AlIn2Se3 (space group P1), sheet, 1 layer by TM -> electron affinity (EA) 3.80 eV
tetragonal Pt2Rh (space group I41/amd) by PET-MAD-S 1.6 (machine-learned potential) -> E_form -0.05 eV atom⁻¹
trigonal RhK2F6 (space group P-3m1) by HSE06 -> calculated band gap 2.12 eV
cubic Cs2PoI6 (space group Fm-3m), (111)-oriented surface, 13.5 Å thick film by r2SCAN -> ionisation energy 6.07 eV
monoclinic BiSbSeTe2 (space group Cm) by vdW-DF (remark: doubtful: the gap is so narrow that the bands may be inverted) -> electron effective mass 0.09 m_e
rhombohedral As3Se2 (space group R-3m), neutral vacancy on the As sublattice (V(As)) (3-fold site), 35-site supercell, μ_As at the As-rich limit by HSE06+D3(BJ) (remark: doubtful: it includes the strain energy of another functional's geometry) -> E_f 0.52 eV
hexagonal GaPd2La (space group P63/mmc), (10-10)-oriented surface, 7.6 Å thick film by HSE06 (remark: doubtful: it includes the strain energy of another functional's geometry) -> surface energy γ 1.34 J/m²
tetragonal WMoU2N8 (space group I4/mmm) by r2SCAN (remark: doubtful: the cell and its end members may not have kept one structure) -> E_mix (ref. UWN4 and UMoN4, both P4/mmm) -0.822 meV/atom
tetragonal In3AgP2Te2 (space group P-4m2), Si incorporated on the P sublattice (Si(P)), 1-in-8 replacement by HSE06 -> calculated maximum gap around the Fermi energy 0.699 eV, calculated highest occupied to lowest unoccupied eigenvalue gap 0.000 eV
rhombohedral Fe2O3 (space group R-3c), Br incorporated on the O sublattice (Br(O)), 1-in-24 replacement by HSE06 -> maximum local spin moment 4.125 μB
HfTiMo2N2 (space group Pm), neutral Hf vacancy, 24-atom cell, from the pure elements by r2SCAN+SOC (remark: doubtful: it includes the strain energy of another functional's geometry) -> E_f 2.48 eV
hexagonal CsH (space group P-6m2), neutral vacancy on the H sublattice (V(H)), 36-atom host supercell by r2SCANh -> calculated maximum gap around the Fermi energy 2.153 eV, calculated highest occupied to lowest unoccupied eigenvalue gap 1.236 eV, total spin magnetic moment of the cell 1 μB, maximum local spin moment 0.018 μB; vs experimental value: CsH (Fm-3m): band gap 4.4 eV (at zero pressure)
AsP5 (space group Cm) by rev-vdW-DF2 -> volume per atom 20.0 Å³ per atom
monoclinic Zn4CdSeTe4 (space group Cm), neutral vacancy on the Te sublattice (V(Te)) (site 1 of 4), 30-atom host supercell by HSE06 -> calculated maximum gap around the Fermi energy 0.871 eV, calculated highest occupied to lowest unoccupied eigenvalue gap 0.871 eV
tetragonal AlSr2O4 (space group I4/mmm) by BLYP -> electronic density of states near the Fermi level (within about 0.2 eV) 1.037 states/eV per atom
tetragonal Al3CuNiCo (space group P4mm), Au incorporated on the Ni sublattice (Au(Ni)), 1-in-4 replacement by r2SCAN -> lattice parameter a 2.908 Å, c 8.779 Å, ⟨d_NN⟩ (dopant site, 8-fold coordination) 2.606 Å, change in average atomic volume 3.158 %
orthorhombic Al6NiRu3 (space group Amm2), neutral vacancy on the Al sublattice (V(Al)) (site 2 of 6), 30-atom supercell, referenced to the pure elements by WC (remark: doubtful: it includes the strain energy of another functional's geometry) -> E_f 2.28 eV
cubic InPdPtZr (space group F-43m), (110)-oriented surface, 9.3 Å thick film by PBEsol -> electronic density of states near the Fermi level (within about 0.2 eV) 0.657 states/eV per atom
L12 Ir3V by optB88-vdW -> electronic density of states near the Fermi level (within about 0.4 eV) 0.678 states/eV per atom
tetragonal HfGeO4 (space group I41/a), Ir incorporated on the Ge sublattice (Ir(Ge)), dopant: Ir, 25% by revTPSS -> total spin magnetic moment of the cell 1 μB, maximum local spin moment 0.647 μB
tetragonal Pt2MnTa (space group P4/mmm), Hf incorporated on the Ta sublattice (Hf(Ta)), 1-in-8 replacement by r2SCAN+rVV10 -> total spin magnetic moment of the cell 16.73 μB, maximum local spin moment 3.150 μB
hexagonal Sn3Y5 (space group P63/mcm), Sr incorporated on the Y sublattice (Sr(Y)) (15-fold site), 1-in-20 replacement by BEEF-vdW -> electronic density of states near the Fermi level (within about 0.4 eV) 0.709 states/eV per atom
CaZnSiGeN4 (space group I-4) by HSE06 -> calculated band gap 3.63 eV
tetragonal CdCuAgSiTe4 (space group I-4), Au incorporated on the Cd sublattice (Au(Cd)), 1-in-5 replacement by r2SCAN+D4 -> ΔE_sub 1.12 eV